Computed values

LAK on r2SCAN geometries predicts that an O atom (bonded to 3 In; 3.34 Å from the defect) at an O vacancy (charge 0; the missing O was bonded to 3 In and 1 Ga; nearest metals In at 1.5 Å, In at 2.1 Å, In at 2.4 Å, Ga at 2.8 Å and In at 3.7 Å) in amorphous InGaZnO4 (cooled at 270 K/ps) (remark: such values missed their lab check; a learned potential made the glass) has a nuclear quadrupole coupling constant C_Q of ¹⁷O of 3.96 MHz.
rev-vdW-DF2 gives aniline adsorbed on Ir(111), with a quarter layer of O in fcc hollows (2×2) (coverage 0.98 per nm², intact) (remark: a bond of the surface opens) a shortest C_ads–Ir_surf bond distance of 2.15 angstrom.
rev-vdW-DF2 gives gaseous Hf(C8H11)2Cl2 (C8H11 has SMILES Cc1c[c-](C)cc1C) (from the crystal with space group C2/c, 2 formula units per primitive cell, hypothetical packing copied from the Zr analogue) a magnitude of the molecular dipole of 4.30 D, a mean Hf-Cl bond length of 2.408 angstrom and a mean Hf-C bond length of 2.517 angstrom.
DFT (r2SCAN) gives Ir at an interstitial site in m-hafnium oxide (charge +3, atom: Ir with 6 O at 2.03 to 2.17 Å and 2 Hf at 2.60 Å, part of the defect) a ground-state Bader charge of Ir of 1.15 e.